With HSE06, we obtain for Cs2MgI3Br [Immm] a theoretical bandgap of 3.94 eV.
Calculations on PbUO2(SeO3)2 [Pmc21] with HSE06 yield a theoretical bandgap of 3.55 eV.
With HSE06, we obtain for CsHf2(AsO4)3 [R-3c] a theoretical bandgap of 6.48 eV.
Calculations on KBa2Al2F11 [I4/mmm] with HSE06 yield a theoretical bandgap of 9.56 eV.
With HSE06, we obtain for Ce2Te5 [Cmcm] a theoretical bandgap of 0.00 eV.
With r2SCAN+rVV10, we obtain for KAgPaSe3 [Cmcm] a theoretical bandgap of 0.83 eV.
Calculations on Ti4AlPN2 [P-6m2] with r2SCAN yield a theoretical bandgap of 0.00 eV.
Calculations on Rb2NaIrCl6 [P-3m1] with HSE06 yield a theoretical bandgap of 3.52 eV.
With HSE06, we obtain for TbCuB5O10 [Ibam] (remark: 4f levels left out) a theoretical bandgap of 4.38 eV.
With GW (G₀W₀@r2SCAN), we obtain for Ba4Ta2O9 [P63/m] a theoretical bandgap of 6.09 eV.
Calculations on YHgPb2 [P4/mmm] with r2SCAN yield a theoretical bandgap of 0.00 eV.
With r2SCAN, we obtain for MnP-type PdSn a theoretical bandgap of 0.00 eV. As measured, PdSn (Pnma) has a band gap of 0 eV (B31, a metal, no gap).
Calculations on MgZnS2 [P-4m2] with HSE06 yield a theoretical bandgap of 3.81 eV.
With HSE06, we obtain for Sr4Fe3O10 [I4/mmm] a theoretical bandgap of 0.00 eV.
Calculations on Sr2YOsO6 [P21/c] with HSE06 yield a theoretical bandgap of 2.17 eV.
Calculations on Hg(NO3)I [Pnma] with HSE06 yield a theoretical bandgap of 3.62 eV.
Calculations on LiSrGaN2 [C2/m] with HSE06 yield a theoretical bandgap of 3.17 eV.
With HSE06, we obtain for ScVSbO6 [C2/c] a theoretical bandgap of 2.68 eV.
Calculations on Sm3FeAlS7 [P63] with HSE06 (remark: 4f levels left out) yield a theoretical bandgap of 2.50 eV.
With HSE06, we obtain for C14H12Cl2OS [P1] a theoretical bandgap of 4.52 eV.
Calculations on Sr6Si2NBr [Fm-3m] with HSE06 yield a theoretical bandgap of 0.47 eV.
Calculations on PtZnAl4 [I41/amd] with r2SCAN yield a theoretical bandgap of 0.00 eV.
With HSE06, we obtain for K2ThSeS2 [C2/m] a theoretical bandgap of 3.66 eV.
Calculations on Tl2MoF6 [P-3m1] with HSE06 yield a theoretical bandgap of 2.14 eV.